r2SCAN gives Mg6IrGa2 (P-62m) a permittivity at 633 nm (ε1) of -13 and a permittivity at 633 nm (ε2) of 28.
r2SCAN predicts that YNiAl2 (Cmcm) has a permittivity at 633 nm (ε1) of -0.87 and a permittivity at 633 nm (ε2) of 19.
r2SCAN predicts that MgAu7Al2 (I4/mmm) has a permittivity at 633 nm (ε1) of -22 and a permittivity at 633 nm (ε2) of 12.
r2SCAN gives AgTi3S6 (R-3) a permittivity at 633 nm (ε1) of 5.2 and a permittivity at 633 nm (ε2) of 7.4.
r2SCAN gives Hf4PdN2 (Cmcm) a permittivity at 633 nm (ε1) of 1.2 and a permittivity at 633 nm (ε2) of 15.
r2SCAN predicts that AgSe3 (I4/mmm) has a permittivity at 633 nm (ε1) of -9.8 and a permittivity at 633 nm (ε2) of 28.
r2SCAN predicts that CaMg4Sn5 (P4/mmm) has a permittivity at 633 nm (ε1) of -17 and a permittivity at 633 nm (ε2) of 5.8.
r2SCAN gives Y2Au3Ga6 (P-62m) a permittivity at 633 nm (ε1) of 4.4 and a permittivity at 633 nm (ε2) of 22.
r2SCAN predicts that NiCu2Zn5 (I4/mmm) has a permittivity at 633 nm (ε1) of -3.1 and a permittivity at 633 nm (ε2) of 14.
r2SCAN predicts that MgNiRhGe (F-43m) has a permittivity at 633 nm (ε1) of 0.80 and a permittivity at 633 nm (ε2) of 13.
r2SCAN gives WMo4Al (C2/m) a permittivity at 633 nm (ε1) of 7.6 and a permittivity at 633 nm (ε2) of 34.
r2SCAN predicts that MoCrNiRh (Pmmm) has a permittivity at 633 nm (ε1) of 1.6 and a permittivity at 633 nm (ε2) of 46.
r²SCAN+rVV10 gives La2ZnSb4 (P-4m2) a permittivity at 633 nm (ε1) of 9.2 and a permittivity at 633 nm (ε2) of 12.
r2SCAN predicts that Zr2Cu4As5 (I4/mmm) has a permittivity at 633 nm (ε1) of -2.1 and a permittivity at 633 nm (ε2) of 21.
r2SCAN gives CaLa2YCo (P4/mmm) a permittivity at 633 nm (ε1) of -2.6 and a permittivity at 633 nm (ε2) of 15.
r2SCAN gives Fe2Si (Cmcm) a permittivity at 633 nm (ε1) of -1.1 and a permittivity at 633 nm (ε2) of 16.